DFT results

Compound	Space group	Case	Method	Mean radial shift ⟨Δr⟩ of the defect's first neighbours (negative if inward) [angstrom]	Maximum displacement of a host atom from its unrelaxed position [angstrom]
monoclinic ordered GaP0.2As0.8	Cm, No. 8	neutral antisite P on the Ga sublattice (P_Ga) (site 5 of 5), supercell size: 30 atoms	PBE	0.036	0.064
tetragonal Sr2TiTaO6	P4/mmm, No. 123	neutral O vacancy (V_O) (next to 2 Ti), supercell size: 30 atoms	PBEsol	0.033	0.076
CuPt-ordered In0.5Ga0.5P	-	neutral antisite In on the P sublattice (In_P) (next to 1 Ga and 3 In), supercell size: 28 atoms	PBEsol	0.161	0.280
monoclinic ordered Ge0.5Si2.5N4	Pm, No. 6	neutral antisite Ge on the Si sublattice (Ge_Si) (site 2 of 5), supercell size: 28 atoms	PBEsol	0.077	0.087
rhombohedral ordered Ga0.5Al0.5P	R3m, No. 160	neutral Ga vacancy (V_Ga), supercell size: 28 atoms	PBEsol	-0.156	0.168
tetragonal ordered Hf0.75Zr0.25O2	P-4m2, No. 115	neutral antisite Zr on the Hf sublattice (Zr_Hf) (site 1 of 2), supercell size: 48 atoms	PBEsol	0.006	0.013
Nb6BiSb	Pm-3	neutral Nb-on-Bi antisite, 32-atom cell	r2SCAN	-0.044	0.045
rhombohedral Li2TaNbO6	R3, No. 146	neutral Li vacancy (V_Li) (site 2 of 2), supercell size: 40 atoms	PBE	0.115	0.159
trigonal Be2YNbSi2	P-3m1, No. 164	neutral Y vacancy (V_Y), supercell size: 24 atoms	PBE	0.003	0.048
orthorhombic PtPdSi2	Pmn21, No. 31	neutral Si vacancy (V_Si) (site 1 of 2), supercell size: 32 atoms	PBE	0.004	0.129
tetragonal ordered Sn0.125Ge0.875	I-42m, No. 121	neutral antisite Sn on the Ge sublattice (Sn_Ge) (site 2 of 3), supercell size: 32 atoms	PBE	0.117	0.124
GaVC2	Cm	neutral C vacancy (site 5 of 10), 40-atom cell	PBEsol	-0.045	0.084
hexagonal Ta2NbN3	P-6, No. 174	neutral antisite Ta on the Nb sublattice (Ta_Nb), supercell size: 36 atoms	LDA	-0.008	0.008
trigonal ordered Mg0.5Cd0.5S	P3m1, No. 156	neutral Cd vacancy (V_Cd), supercell size: 36 atoms	r2SCAN	-0.053	0.093
trigonal GeSSe	P-3m1, No. 164	neutral Se vacancy (V_Se), supercell size: 54 atoms	r2SCAN+D3(BJ)	0.232	0.232
In6PAs5	P1	neutral As vacancy (site 2 of 5), 24-atom cell	r2SCAN	-0.149	0.590
CaZn2P2	P-1	neutral Zn vacancy, under +1.5% of biaxial strain in the (10-10) plane, 30-atom cell	PBEsol	0.009	0.156
tetragonal GeHf3O8	P-4m2, No. 115	neutral Hf vacancy (V_Hf) (site 1 of 2), supercell size: 24 atoms	PBEsol	-0.104	0.208
trigonal ordered WS0.25Se1.75	P3m1, No. 156	neutral antisite S on the W sublattice (S_W) (site 1 of 4), supercell size: 36 atoms	rev-vdW-DF2	0.079	0.160
ZrSiC2	Pmc21	neutral C-on-Si antisite, 32-atom cell	PBE	0.247	0.618
A15 Mo3Ge	-	neutral Ge vacancy (V_Ge), supercell size: 32 atoms	LDA	-0.051	0.052
trigonal InGa4AlN6	P3m1, No. 156	neutral N vacancy (V_N) (site 4 of 6), supercell size: 36 atoms	PBEsol	-0.051	0.109
cubic ordered Al0.75Ga0.25N	Pm-3m, No. 221	neutral Al vacancy (V_Al), supercell size: 32 atoms	PBEsol	0.115	0.126
tetragonal ordered Mg0.5Cd0.5Te	P-4m2, No. 115	neutral antisite Cd on the Mg sublattice (Cd_Mg), supercell size: 32 atoms	r2SCAN	0.042	0.042
trigonal TiSnS2Se2	P3m1, No. 156	neutral antisite S on the Sn sublattice (S_Sn), supercell size: 24 atoms	r2SCAN+D3(BJ)	-0.073	0.079
beta-Li3PO4	Pmn21	neutral Li vacancy (site 1 of 2), 32-atom cell	PBE	0.171	0.203
skutterudite CoAs3	Im-3, No. 204	neutral As vacancy (V_As), supercell size: 32 atoms	PBE	0.050	0.424
monoclinic HfZrNb2O8	Pm, No. 6	neutral O vacancy (V_O) (next to 2 Hf, 1 Nb and 1 Zr), supercell size: 24 atoms	PBEsol	-0.028	0.099
tetragonal GeAlAsSe	P4/mmm, No. 123	neutral antisite As on the Ge sublattice (As_Ge), supercell size: 32 atoms	PBE	-0.010	0.018
trigonal InGa2Bi3	P3m1, No. 156	neutral In vacancy (V_In), supercell size: 24 atoms	PBE	-0.478	0.504
orthorhombic HfRu	Cmmm, No. 65	neutral Ru vacancy (V_Ru), biaxial ε∥ = -2% on (110), 32 atoms/cell	PBEsol	-0.027	0.062
Sn3GeO8	Immm	neutral Sn vacancy (site 2 of 2), 24-atom cell	PBE	0.065	0.114